Formula  Space group  System  Method  Remark  Vertical photoluminescence energy for hole capture at charge 0 [eV]
monoclinic hafnium oxide  P21/c, #14  nearest-neighbor H_i–Sn_Hf pair, spin state with total moment 0 μB for defect charge +1 and 1 μB for defect charge 0  r2SCAN  one charge is never the lowest (negative U); the host also self-traps holes; such energies were too low in their lab check  2.46